- Ca3AuAl3Sn2 (P-62m): r²SCAN V$_{zz}$(Au) -1.04 ×10²¹ V/m², asymmetry parameter of the electric field gradient at Au 0.00
- La$_{4}$IrPt (C2/c): r²SCAN V$_{zz}$(Ir) -33.2 ×10²¹ V/m², asymmetry parameter of the electric field gradient at Ir 0.62, magnitude of C$_{Q}$(Ir) 655 MHz, frequency of the uppermost Ir NQR line 348 MHz, V$_{zz}$(Pt) 24.5 ×10²¹ V/m², asymmetry parameter of the electric field gradient at Pt 0.81
- BaAuGa$_{2}$Ge (I-4m2): r²SCAN V$_{zz}$(Au) -13.4 ×10²¹ V/m², asymmetry parameter of the electric field gradient at Au 0.00
- PdAu$_{2}$Sn$_{3}$ (R-3c): r²SCAN V$_{zz}$(Au) -15.3 ×10²¹ V/m², asymmetry parameter of the electric field gradient at Au 0.00
- Nb$_{2}$RuAu (I4/mmm): r²SCAN V$_{zz}$(Nb) 0.37 ×10²¹ V/m², magnitude of C$_{Q}$(Nb) 2.88 MHz, frequency of the uppermost Nb NQR line 0.480 MHz
- Na$_{2}$AuP (Cmcm): r²SCAN V$_{zz}$(Au) -53.6 ×10²¹ V/m², asymmetry parameter of the electric field gradient at Au 0.38
- CaLaMg (P4/nmm): r²SCAN V$_{zz}$(Ca) -0.17 ×10²¹ V/m², magnitude of C$_{Q}$(Ca) 0.172 MHz, frequency of the uppermost Ca NQR line 0.037 MHz
- Sc$_{2}$Pt$_{2}$Ag (P4/mbm): r²SCAN V$_{zz}$(Pt) 14.8 ×10²¹ V/m², asymmetry parameter of the electric field gradient at Pt 0.02